Computed values

Ag1 Ge1 P3 Si1 [P1] by DFT (PBEsol) → D(E) averaged from about 0.4 eV below to about 0.4 eV above EF 0.148 states/eV per atom
Ti3C2Si MAX phase by hybrid DFT (HSE06) → D(E) averaged from about 0.4 eV below to about 0.4 eV above EF 0.253 states/eV per atom
B4 Sc1 Ti1 [P6/mmm], (1+1) SL by DFT-LDA → D(E) averaged from about 0.4 eV below to about 0.4 eV above EF 0.255 states/eV per atom
In2 Mn3 Ti6 Tl1 [Cmmm] by DFT-LDA → D(E) averaged from about 0.4 eV below to about 0.4 eV above EF 0.617 states/eV per atom